Formula; Symmetry; System; Functional; Remark; Result
clean m-ZrO2(-111); -; top Zr atom (originally bonded to 6 O), 1.33 nm² cell; r²SCAN+rVV10; -; "Bader charge of the Zr atom 2.65 e; length of the Zr atom's shortest bond to the surface 1.98 Å"
porous organosilicate glass (SiCOH) with two methyl groups to three Si (modelled as Si27C18O45H54); -; reaction Si-CH3 + H2 → Si-H + CH4 of one molecule with one Si-CH3 bond, at one 1.84 Å bond picked as typical, with the attacked Si bonded to 3 O and 1 C, and the leaving C to 3 H and 1 Si at angles of 111°, 111° and 111° to the bond, with the molecule beside it, before it reacts; r²SCAN+rVV10; the glass is a bond-switching model; "Bader charge of the attacked Si 3.15 e; Bader charge of the leaving C -0.74 e; Bader charge of the molecule's attacking H -0.01 e; Bader charge of the transferred H 0.01 e"
gas-phase insertion reaction of SiCl2 with BCl3 giving BCl2SiCl3; -; -; transition-state theory with Eckart tunneling on ωB97M-V//ωB97X-D3(BJ); "this method missed its lab check on rates; may be far slower at low pressure"; "log10 of the reaction probability per collision (100 °C, high-pressure limit) -5.7; log10 of the reaction probability per collision (200 °C, high-pressure limit) -5.6; log10 of the reaction probability per collision (300 °C, high-pressure limit) -5.4; log10 of the reaction probability per collision (400 °C, high-pressure limit) -5.3"
In-Zn-O in the amorphous phase (In:Zn at. ratio 1:1); -; Zn atom (bonded to 4 O at 1.92 to 2.02 Å), defect-free, quenched sample 3; r²SCAN; "such values missed their lab check; a learned potential made the glass"; "quadrupole coupling C_Q of ⁶⁷Zn 22.4 MHz; field-gradient asymmetry η 0.66"
bixbyite In2O3; Ia-3; B at an interstitial site (B_{i}), charge +3, no free-carrier scattering, 1e20 defects/cm³; r²SCAN + T-matrix and Boltzmann transport; "this method missed its lab check on dopants that give free carriers; the defect's scattering is probably a little low"; "mean phonon-defect scattering rate from the force-constant change alone (0.5 THz) 0.17 ns⁻¹; mean phonon-defect scattering rate from the force-constant change alone (1 THz) 3.0 ns⁻¹; mean phonon-defect scattering rate from the force-constant change alone (1.5 THz) 18 ns⁻¹; mean phonon-defect scattering rate from the force-constant change alone (2 THz) 63 ns⁻¹; mean phonon-defect scattering rate from the force-constant change alone (3 THz) 150 ns⁻¹; mean phonon-defect scattering rate from the force-constant change alone (4 THz) 130 ns⁻¹"
the gas-phase reaction Ag(NEt2) → AgH + EtN=CHMe; -; -; ωB97M-V//PBE0-D3(BJ); not checked against measurements; "activation enthalpy at 298 K (one step) 141.0 kJ/mol; Gibbs energy of activation at 298 K and 1 bar (one step) 139 kJ/mol; Gibbs energy of activation at 500 K and 1 bar (one step) 138 kJ/mol; Gibbs energy of activation at 700 K and 1 bar (one step) 137 kJ/mol"
aqueous etch step in which the Si-O bond of the Zr-silicate cluster Si(OH)3-OZr(OH)3 is acid-hydrolyzed with H3O⁺; -; 3 further explicit waters, etchant at 1 mol/L, associative path; PBE0-D3(BJ)/SMD//B3LYP-D4; "this method missed its lab check; the change with temperature is unreliable; the metal has fewer neighbors than in many solids, so may react far more easily than its film; the metal may hold too few waters; forms with a further bridge, which can be much lower, were left out"; "log10 of the Eyring rate per bond in s⁻¹ (80 °C, 1 mol/L of etchant) 1.1; log10 of the Eyring rate per bond in s⁻¹ (160 °C, 1 mol/L of etchant) 3.1"
ferroelectric o-phase (Pca21) ZrO2 (001) layer between two grounded N-terminated VN (111) contacts; -; 8 cation planes thick, rock-salt VN strained to fit the film, abrupt single-domain model, polarization counted from cubic fluorite; RPBE on r²SCAN+rVV10 geometries; "not checked against measurements; the electrode is strained by up to 5.0%; an electrode reconstructed"; out-of-plane electric field in the film (negative if it opposes the polarization) 2.7 MV/cm
the reaction SiHCH3* → CH3* + SiH* on Si-terminated C54-TiSi2(111); -; -; optB88-vdW//rev-vdW-DF2; not checked against measurements; reaction energy (each species adsorbed separately) 0.42 eV
boron-doped wurtzite Al0.67Sc0.33N (16.7% of cation sites); -; (0001) film at +3% biaxial strain, one quasi-random Al24Sc16B8N48 cell, single domain; GGA-PBEsol; not checked against measurements; "piezoelectric constant e33 3.19 C/m²; piezoelectric constant e31 -0.46 C/m²; piezoelectric constant e15 -0.18 C/m²; piezoelectric constant e31,f of a clamped film -2.94 C/m²"
ferroelectric LiTaO3; -; Cu replacing Li (CuLi); r²SCAN with HSE06 band edges; this method missed its lab check on levels; "zero phonon line (hole capture at charge 0) 2.94 eV; relaxation energy (hole capture at charge 0) 1.17 eV; mean phonon energy (hole capture at charge 0) 46 meV; lower bound on the Huang Rhys factor (hole capture at charge 0) 25.4; classical barrier to nonradiative capture (hole capture at charge 0) 0.67 eV; emission width at 300 K (hole capture at charge 0) 0.65 eV"
amorphous In-Ga-Zn oxide (In:Ga:Zn = 3:2:1); -; "O atom (bonded to 4 In; 3.25 Å from the defect) at an O vacancy holding one H (charge +1; as H on metal; the missing O was bonded to 2 In, 1 Ga and 1 Zn; nearest metals Ga at 1.9 Å, Zn at 2.5 Å, In at 2.7 Å, In at 3.1 Å and In at 3.6 Å)"; LAK on r²SCAN geometries; "such values missed their lab check; a learned potential made the glass"; quadrupole coupling C_Q of ¹⁷O 2.26 MHz